Calculated properties

- amorphous InGaZnO₄, hydroxyl's O at interstitial H (charge +1): r²SCAN ΔSCF (remark: a learned potential made the glass; without the cell's charged background, about 0.2 eV higher per unit of positive charge; some sites aren't minima in HSE06; some sites include a lasting rearrangement of the glass) core-level O 1s binding-energy shift (relative to its element's mean in the defect-free film, mean over 61 sites) 1.43 eV, core-level O 1s binding-energy shift (relative to its element's mean in the defect-free film, lowest of 61 sites) 0.58 eV, core-level O 1s binding-energy shift (relative to its element's mean in the defect-free film, highest of 61 sites) 2.35 eV, core-level O 1s binding-energy shift (relative to its element's mean in the defect-free film, mean over the 4 sites where it's bonded to 1 Ga and 1 Zn) 1.44 eV, core-level O 1s binding-energy shift (relative to its element's mean in the defect-free film, mean over the 7 sites where it's bonded to 1 Ga and 2 Zn) 1.52 eV, core-level O 1s binding-energy shift (relative to its element's mean in the defect-free film, mean over the 6 sites where it's bonded to 2 In and 1 Ga) 1.72 eV
- α-cristobalite SiO₂ (101) with silanol number αOH = 4.9 nm⁻² (single silanols), O atom (in ClMoO2; bonded to Mo; accepting an H bond from O; one of 2 alike) of the adsorbed product of the step O-SiMe3* + MoO2Cl2 → O-MoO2Cl* + SiMe3Cl (earlier: SiMe3(NMe2) binds at O-H and loses NMe2 as HNMe2), θ = 0.61 nm⁻²: HSE06 ΔSCF on r²SCAN+rVV10 geometries (remark: not checked against measurements; the product may have lower forms) core-level O 1s binding-energy shift (relative to O bonded to Mo in gaseous MoO2Cl2) -1.16 eV